{"formula": "La3 O2 Pb1", "sg": "I4/mmm", "xc": "r²SCAN", "mean atomic volume [Å3/atom]": 23.9}
{"formula": "M-GdTaO4", "xc": "r2SCAN with the gap of HSE06, with independent particles", "thin-film extinction coefficient (k) at λ = 193 nm": 0.48, "film refractive index at 193 nm": 2.94}
{"formula": "In1 S3 Sb1", "sg": "Pnma", "xc": "HSE06+D3", "calculated minimum direct band gap [eV]": 2.16, "mass density [g/cc]": 4.92, "energy relative to competing phases [meV/atom]": -12}
{"formula": "wolframite NiWO4", "case": "temperature: 300, mass of: W, mass: 59.0", "xc": "Boltzmann equation in r2SCAN, with W's mass set to 59", "remark": "without scattering by spins", "directionally averaged κ_L at room temperature from the r2SCAN phonon BTE with one element's mass altered [W/mK]": 10.89, "maximum directional κ_L at room temperature from the r2SCAN phonon Boltzmann transport equation with one element's mass modified [W/mK]": 14.30, "lattice thermal conductivity along the least conductive direction at room temperature (BTE, r2SCAN, one element's atomic mass modified) [W/mK]": 8.62, "κ_L,max/κ_L,min at room temperature (r²SCAN, BTE, mass of one element modified)": 1.66, "isotopically pure average lattice thermal conductivity at room temperature (r2SCAN, BTE, one element's mass changed) [W/mK]": 11.00, "lattice thermal conductivity along the a axis at room temperature from the Boltzmann transport equation in r2SCAN with the atomic mass of one element changed [W/mK]": 9.81}